KCaCdBr<sub>5</sub> (C2/c, monoclinic); r²SCAN with spin–orbit coupling; r²SCAN energy gap with spin-orbit interaction: 3.82 eV
La2SnO2Se3 (Pnma); r²SCAN with spin–orbit coupling; r²SCAN energy gap with spin-orbit interaction: 1.34 eV
ordered Na<sub>0.5</sub>Li<sub>0.5</sub>PbBr<sub>3</sub> (R3, rhombohedral); r²SCAN with spin–orbit coupling; r²SCAN energy gap with spin-orbit interaction: 2.68 eV
IrSe2 (Pnma); r²SCAN with spin–orbit coupling; r²SCAN energy gap with spin-orbit interaction: 0.23 eV [measured: optical gap 1.0 eV (298 K, approximate)]